Within DD-r2SCAN + one-dimensional multiphonon theory with HSE06 coupling, a V_Si-Cl_C pair in 4H-carborundum (space group P63mc, No. 186) (at the h site of C and the k site of Si, spin moment 1 μB in charge state 0 and 0 μB in charge state -1) (remark: other routes probably dominate; such values missed their lab check badly, and real capture can be far faster) is found to have an electron capture cross-section σn at 300 K via direct multiphonon emission, defect charge q = 0 before capture of 2.6e-19 cm².

Within r2SCAN-D4//ωB97X-D3(BJ), gaseous Mg(OH)(dmap) (name: (1-dimethylamino-2-propoxo)(hydroxo)magnesium) (remark: not checked against measurements; the ion is at best metastable; a dipole-bound anion wouldn't show in this basis) is found to have an adiabatic electron affinity of 0.04 eV.

an antiparallel bilayer of CdI2-type ZnBr2 on ZrS2 sliding from AbC AcB to AbC BaC stacking (sites lettered from the bottom, anions in capitals, strained to a common lattice) was studied in r2SCAN+rVV10 (remark: not checked against measurements), where its lattice parameter a equals 3.695 angstrom, its ZrS2 layer strain (biaxial) equals 0.49 %, its biaxial strain of the CdI2-type ZnBr2 layer equals -0.79 %, its change in the electrostatic potential step (top vacuum minus bottom vacuum) equals -29.5 mV, its switchable vertical polarization in 2D (half the absolute difference in areal dipole density between the two states) equals 0.131 pC/m and its layer–layer binding energy per unit area, AbC AcB stacked equals 14.67 meV/Å^2.

The reaction Al-N + CH3OH → Al-OCH3 + H-N of one molecule with one Al-N bond in amorphous AlN (mean over 3 typical bonds) was studied in r2SCAN+rVV10 (remark: this method missed its lab check on reaction energies; a learned potential made the glass; the search is unsure in glasses with a metal; many such bonds gave no path; at some sites the attacked bond doesn't fully break), where its reaction energy relative to the gas-phase molecule and the pristine glass (negative = exothermic) equals 4.61 eV.

Within rev-vdW-DF2//r2SCAN+rVV10, the reaction Hf(NMe2)* + 3 F* → HfF3(NMe2)(g) at the added Hf atom (originally bonded to 6 F) on HfF4(100) with a single HfF4 unit added (1.52 nm² slab cell) (remark: not checked against measurements) is found to have an E_des of the etch product of 1.68 eV.

AlAs (F-43m) with S replacing 1.56% of the As atoms (3.4×10²⁰ cm⁻³) (non-SOC calculation, ordered array of neutral impurities, host at its undoped r2SCAN lattice constants) was studied in r2SCAN (remark: not checked against measurements), where its conduction band edge shift ΔEc on doping (lowest split level) equals -0.069 eV, its spectral weight of the lowest sublevel of the split CBM equals 31 %, its E(2nd-lowest split CBM level, doped) − E_CBM(undoped) equals -0.014 eV and its spectral weight of the second-lowest level of the split conduction band edge equals 66 %.

Au_Al in Al7BN8 (space group Cm, No. 8) (ordered alloy, Wyckoff position 4b, coordinated by 4 N at an average distance of 1.90 Å) was studied in r2SCAN (remark: the spin is unsure), where its number of unpaired electrons in the +2 charge state equals 0.0, its number of unpaired electrons in the +1 charge state equals 1, its number of unpaired electrons in the 0 charge state equals 0.0, its number of unpaired electrons in the -1 charge state equals 1, its number of unpaired electrons in the -2 charge state equals 0.0 and its m_loc(Au), q = +1, PAW-sphere projection equals 0.19 Bohr magnetons.

SiH2I2/Si-terminated Mo3Si(110) with an I precoverage of 5.9 nm⁻² (slab cell with a surface area of 1.35 nm²) was studied in rev-vdW-DF2 (remark: this method missed its lab check on clean surfaces; an adsorbed state may be short-lived; it may split as it lands; it binds differently on the clean surface), where its ΔE_ads relative to the clean surface (positive = weaker adsorption) equals 1.48 eV.